First-principles data

GaAs, antisite Ga on the As sublattice complexed with a substitutional Si impurity at the As site, charge 0, spin 1/2, about C1 symmetry, nucleus: Ga with 3 As at 2.42 to 2.49 Å and 1 Ga at 2.50 Å, 2.5 Å from the atom with the most spin | hybrid DFT (HSE06) (remark: sensitive to the k-mesh; the isotropic part lacks core polarization) | principal ⁶⁹Ga hyperfine value (smallest in size): 134 MHz | principal ⁶⁹Ga hyperfine value (middle in size): 137 MHz | principal ⁶⁹Ga hyperfine value (largest in size): 235 MHz